DFT results

Crystal  Case  Method  Remark  Stable charge state q for any E_F in the a-InGaZn4O7 gap [e]
an O vacancy with added H near the interface of amorphous HfO2 on amorphous InGaZn4O7  0.1 Å into the amorphous InGaZn4O7 from interface 2  DFT-HSE06  one site in one model; shallow levels aren't counted; the passivant doesn't stay bonded at the defect; includes a wider rearrangement of the stack; its depth differs with its charge  3
V_O defect in the interface region of a-Al2O3 on a-InGaZn4O7  at a depth of 0.1 Å in amorphous Al2O3 from interface 1  DFT-r2SCAN  one site in one model; shallow levels aren't counted; a nearby site is lower; a lower state of another sort isn't counted; a lower structure may be missing  2